Calculated properties

Q: What does r²SCAN give for P substituting for Si at the coincidence interface of Pnma NiSi(010) with Ta-terminated WC-type TaN(0001) (substituting for Si 3.0 Å from the interface plane, one solute atom per 1.42 nm², matched at 5:19 surface cells, rotated by 7.4°, TaN strained by 3.5% and -3%) (remark: not checked against measurements; an idealized interface, with no sites tried inside the TaN)?
A: The impurity segregation energy with respect to a substitutional lattice site in bulk NiSi (negative if bound) is -0.25 eV.

Task: estimate the r²SCAN result for the Cu_Ni substitutional defect at the (111) twin boundary in MnP-type NiSi (one segregated atom for every 1.14 nm² of boundary) (remark: not checked against measurements).
Answer: solute segregation energy to the energetically preferred site from a substitutional site in bulk NiSi (negative if bound) -0.54 eV